First-principles data

BrLaO$_4$S (C2/m, no. 12) was studied in r2SCAN shifted to the HSE06 gap, where its b-axis refractive index at 589 nm equals 1.71, its n(589 nm) at 5° from c equals 1.80 and its refractive index nearly perpendicular to (100) at a wavelength of 589 nm equals 1.84.

Within r2SCAN shifted to the HSE06 gap + spin-orbit coupling, NaSbTe$_2$ (R$\bar{3}$m, no. 166) is found to have a n$_{⊥c}$ (λ = 589 nm) of 6.06 and an index of refraction along c at a wavelength of 589 nm of 4.52.